{"formula": "first intermediate in the aqueous cleavage of the Si-As bond of SiH2(OH)-AsH2 (a cluster model of arsenic-doped silicon) by acid hydrolysis with H3O⁺", "case": "3 further explicit waters, etchant at 1 mol/L, associative path; at this point: with the bond whole", "xc": "B3LYP-D4/C-PCM", "length of the Si–As bond to the leaving group [Å]": 2.412}